When V<sub>2</sub>SiB<sub>2</sub>O<sub>10</sub> (C2) is calculated with r²SCAN+U, the formation enthalpy is -2.55 eV per atom.
We ran vdW-DF3-opt2 on LiBC (R3m) and found that its formation enthalpy is -0.38 eV per atom.
When SnGeTe2 (R3m) is calculated with r²SCAN+rVV10, the formation enthalpy is -0.16 eV per atom.
When CuNOF<sub>4</sub> (I4cm) is calculated with r²SCAN+rVV10, the formation enthalpy is -1.15 eV per atom.
When Sr<sub>4</sub>Sb<sub>2</sub>Se (Cc) is calculated with r²SCAN+rVV10, the formation enthalpy is -1.57 eV per atom.
When ThFe2P2 (P3221) is calculated with r²SCAN, the formation enthalpy is -0.81 eV per atom.
We ran r²SCAN+rVV10 on Ta2Nb2C3S2 (P-3m1) and found that its formation enthalpy is -0.91 eV per atom.
We ran r²SCAN+rVV10 on BaSrPH (P2<sub>1</sub>/c) and found that its formation enthalpy is -1.05 eV per atom.
When Li<sub>4</sub>UO<sub>5</sub> (I4/m) is calculated with r²SCAN, the formation enthalpy is -2.71 eV per atom. In experiments on it, the formation enthalpy is -2639.4 kJ/mol (298.15 K, solution calorimetry).
We ran r²SCAN on Li4Be3B3 (Im-3m) and found that its formation enthalpy is 0.10 eV per atom.
We ran r²SCAN on bixbyite Al<sub>2</sub>O<sub>3</sub> (Ia-3) and found that its formation enthalpy is -3.27 eV per atom. When Al2O3 (corundum, R-3c) is measured, the formation enthalpy is -1675.7 kJ/mol (298 K, calorimetry).
We ran r²SCAN+U on Mg<sub>11</sub>NiO<sub>12</sub> (P4/mmm) and found that its formation enthalpy is -2.90 eV per atom.